Simulation summary

- monolayer ZrNCl on Co(0001): r2SCAN+rVV10 unrelaxed separation energy per unit area 0.338 J/m², interfacial separation d_int 3.292 angstrom, contact work function 5.222 eV, change in E_vac after adding the 2D layer -0.428 eV
- amorphous Zr0.8La0.2O1.9 on monolayer WSe2: dielectric-dependent PBE0 (remark: a learned potential made the glass; this method failed its lab check) calculated insulator band gap 5.708 eV
- ScGa/SiGe(001) metal-semiconductor junction: r2SCAN with HSE06 band edges (remark: this method failed its lab check) electron barrier height 0.25 eV, hole barrier height 0.79 eV
- P63/mmc Ti2AlC(0001) on Pnma Ca2Sn(100): r2SCAN+rVV10 with HSE06 band edges (remark: this method failed a lab check: a barrier's change between two metals on one substrate) electron barrier height -0.05 eV, hole barrier height 0.43 eV